Simulation summary

A sheet of Sc2SeS2 was studied in HSE06 hybrid DFT, where its IP equals 7.0 eV.

The (112̄0) surface of AlGaPSb in R3m (d_slab = 4.1 Å) was studied in DFT-LDA, where its IP equals 5.6 eV.

The (100) surface of GaIn₂Sb₃ in Imm2 (d_slab = 4.5 Å) was studied in AM05, where its IP equals 4.7 eV.

The (100) surface of HfTiO4 in C2/m (18.3 Å film) was studied in DFT (PBE), where its IP equals 5.7 eV.

Within DFT-LDA, a neutral W vacancy in a sheet of WSSe (36-atom cell) (remark: doubtful) is found to have an IP of 5.2 eV.

A (100) film of Al₂GaAs₃ (around 8 Å thick, {110} surface in the parent cubic setting) was studied in revPBE, where its IP equals 5.2 eV.

Within rSCAN, the (112̄0) surface of SnGe₂SeTe₂ in P3m1 (d_slab = 4.2 Å) is found to have an IP of 4.8 eV.

Within DFT (PBE), the (112̄0) surface of ordered ZnS₀.₅Se₀.₅ in P3m1 (d_slab = 5.9 Å) is found to have an IP of 6.0 eV.

Within HSEsol, the (110) surface of AgNaO in F4̄3m (d_slab = 8.1 Å) is found to have an IP of 4.2 eV.

Within DFT (PBEsol), the (112̄0) surface of VTl₂CS in P6̄m2 (d_slab = 3.5 Å) is found to have an IP of 3.6 eV.

Within revPBE, a sheet of HfNI (with -2% equibiaxial strain applied in the sheet plane) is found to have an IP of 4.4 eV.

Within DFT (PBE), the (11-20) surface of 4H-ZnS in P63mc (5.8 Å film) is found to have an IP of 6.2 eV. Measurements on ZnS (phase not stated) find an ionisation energy of 7.5 eV.